Computed values

[one-shot HSE06 on r2SCAN+rVV10 orbitals and geometries] a free-standing (010) film of 6 cation layers cut from monoclinic (P21/c) ZrO2, with 2 NH3 taken up on each face per 27 Å² cell (remark: this method missed its lab check; sensitive to the arrangement of H; the k-mesh can miss a band edge): mean bulk-based ionization potential (IP) of the top and bottom surfaces = 5.55 eV
[HSE06 on r2SCAN+rVV10 geometries] polar o-phase (Pca21) Hf0.5Zr0.5O2 (111) film with 2 layers of metal ions and vacuum on both sides, polarization along c, alternating Hf and Zr planes, 4 O per 45 Å² cell on each surface replaced by 2 F each (remark: not checked against measurements; it may have no barrier to the lower form; only metastable; the k-mesh can miss a band edge): ionisation energy of the positively polarised face = 10.35 eV, IE of the P⁻ face = 10.81 eV, χ (P⁺ surface) = 4.68 eV, electron affinity χ of the negatively poled surface = 5.14 eV, computed band gap (counting any surface states) = 5.67 eV
[r2SCAN+rVV10] a free-standing (001) film of 10 cation layers cut from rutile (P42/mnm) TiO2, 2×2 cell, with 4 HCl taken up on each face per 84 Å² cell (remark: not checked against measurements; sensitive to the arrangement of H; the k-mesh can miss a band edge): ionization energy averaged over both surfaces = 8.02 eV, E_vac − E_CBM averaged over both faces = 5.63 eV, computed band gap (counting any surface states) = 2.39 eV
[one-shot HSE06 on r2SCAN+rVV10 orbitals and geometries] free-standing HfO2 slab (parent phase: monoclinic P21/c, orientation: (-111), cation layers: 5), after adsorption of 1 HCl per 44 Å² on each of the two surfaces (remark: not checked against measurements; sensitive to the arrangement of H; the k-mesh can miss a band edge): ionization energy averaged over both surfaces = 7.95 eV, E_vac − E_CBM averaged over both faces = 2.29 eV, computed band gap (counting any surface states) = 5.66 eV